Calculated properties

According to WC, RhP (Pnma) (in the unit cell of CoP) has a DOS within ~0.2 eV of EF of 0.299 states/eV per atom.

According to HISS, CrGa2 (P6/mmm) has a DOS within ~0.2 eV of EF of 0.276 states/eV per atom, a spin polarization around the Fermi energy of -10.41 % and a largest local spin magnetic moment μ_spin of 4.164 μ_B.

At the DFT-PBEsol level, Si4CGe3 (Amm2) shows a DOS within ~0.2 eV of EF of 0.090 states/eV per atom.

At the SCAN+rVV10 level, NbReS3Se (P3m1) (remark: doubtful: the cell isn't fully relaxed) shows a DOS within ~0.2 eV of EF of 0.643 states/eV per atom, a spin polarization around the Fermi energy of 5.40 % and a largest local spin magnetic moment μ_spin of 0.219 μ_B.

According to vdW-DF2, CsNaIn2Si2 (P4mm) has a DOS within ~0.2 eV of EF of 0.272 states/eV per atom.

At the DFT-HSE06 level, TaNiAs (P6_3/mmc) shows a DOS within ~0.2 eV of EF of 0.250 states/eV per atom, an arithmetic mean of the Voigt and Reuss shear moduli of 81.65 GPa, a Hill-averaged Young's modulus of 217.5 GPa, a stiffness matrix element C11 of 350.5 GPa, a stiffness matrix element C12 of 217.5 GPa and a stiffness matrix element C13 of 148.1 GPa.

According to DFT-PBEsol, Lu3InS (Pm-3m) has a DOS within ~0.2 eV of EF of 0.440 states/eV per atom, an arithmetic mean of the Voigt and Reuss shear moduli of 43.52 GPa, a Hill-averaged Young's modulus of 110.2 GPa, a stiffness matrix element C11 of 200.9 GPa, a stiffness matrix element C12 of 17.46 GPa and a stiffness matrix element C44 of 25.06 GPa.

According to DFT (LDA), CaTaP2 (R-3m) has a DOS within ~0.2 eV of EF of 0.529 states/eV per atom and a Fermi velocity averaged over the Fermi surface of 4.274 10⁵ m/s.

At the OFR2 level, KCu4S3 (P4/mmm) (remark: doubtful: the average over energy may be far from the value at the Fermi level itself, and can even change the other way) shows a DOS within ~0.2 eV of EF of 0.512 states/eV per atom.

At the PBEsol+SOC level, MnGa (Cmcm) shows a DOS within ~0.2 eV of EF of 0.725 states/eV per atom, a largest local spin magnetic moment μ_spin of 2.914 μ_B and a highest atom-resolved orbital moment mL in absolute value of 0.017 μ_B.

According to DFT-PBEsol, LaY4Au (P4/mmm) has a DOS within ~0.2 eV of EF of 1.478 states/eV per atom, an arithmetic mean of the Voigt and Reuss shear moduli of 23.61 GPa, a Hill-averaged Young's modulus of 60.59 GPa, a stiffness matrix element C11 of 88.52 GPa, a stiffness matrix element C12 of 26.85 GPa and a stiffness matrix element C13 of 37.36 GPa.

According to r²SCAN+SOC, AgRuAu2 (I-4m2) has a DOS within ~0.2 eV of EF of 0.703 states/eV per atom, a largest local spin magnetic moment μ_spin of 2.060 μ_B and a highest atom-resolved orbital moment mL in absolute value of 0.063 μ_B.

According to HISS, ZrMoTi2Si4 (Pm) has a DOS within ~0.2 eV of EF of 0.350 states/eV per atom.

According to DFT-PBEsol, Y4CNO2 (I4/mmm) has a DOS within ~0.2 eV of EF of 0.185 states/eV per atom, an arithmetic mean of the Voigt and Reuss shear moduli of 116.5 GPa, a Hill-averaged Young's modulus of 280.8 GPa, a stiffness matrix element C11 of 329.0 GPa, a stiffness matrix element C12 of 71.59 GPa and a stiffness matrix element C13 of 68.22 GPa.

According to DFT-HSE06, RbO2F2 (C2/m) has a DOS within ~0.2 eV of EF of 0.525 states/eV per atom.

At the HSEsol level, AuCu2Zn (I-4m2) shows a DOS within ~0.2 eV of EF of 0.228 states/eV per atom and a Fermi velocity averaged over the Fermi surface of 14.12 10⁵ m/s.